DFT results

At the DFT-HSE06 level, half-Heusler BiNiSc shows a calculated lowest direct bandgap of 1.321 eV. At the r2SCAN+D3(BJ)-ATM+SOC level, the (100) surface of BaGaSbF in P4/nmm (4.8 Å film) shows a surface energy of 0.59 J m-2. According to optPBE-vdW, Ni6PtPdMn4 in C2/m, #12 has a net spin moment of 1.45 Bohr magnetons per atom. According to DFT-r2SCAN, Al4CoSc2Ge2 in I4/mmm, #139 has an average volume per atom of 16.8 Å³/atom. At the EV93 level, Ga4CuAg(1 0 1) in P4/mmm, #123 (slab thickness = 6.8 Å) (remark: doubtful: the cells may differ in a second way, such as a distortion that only some of them made, so their differences needn't come from the stated change) shows a workfunction of 3.70 eV. According to DFT-HSE06, Al4Si4TeSe3 in Pm, #6 has a calculated band gap of 1.81 eV. At the DFT-PBEsol level, Bi4In2Ba3 in C2/m, #12 (remark: without LO-TO splitting) shows a highest phonon wavenumber at q = 0 (without LO–TO splitting) of 129 cm-1. At the HISS level, the (010) surface of Sr2PdAg in P21/m (6.9 Å film) shows a mean density of states in a window of roughly ±0.2 eV centred on E_F of 0.579 states/eV per atom. According to DFT-PBEsol, Cd3SeTe2(0 1 0) in Cc, #9 (slab thickness = 20.2 Å) has a calculated band gap of 0.93 eV. According to MS-B86bl, AlNi in I41/amd, #141 has a mean density of states in a window of roughly ±0.4 eV centred on E_F of 0.265 states/eV per atom. According to DFT-r2SCAN, the neutral Si vacancy (V_{Si}) in CuBaSi in P4/nmm, #129 (calculated in a cell of 24 atoms) has a mean density of states in a window of roughly ±0.4 eV centred on E_F of 0.523 states/eV per atom. At the r2SCAN+rVV10 level, InKS(0 0 1) in Cmcm, #63 (slab thickness = 9.0 Å) shows an E_vac − E_CBM of 2.63 eV.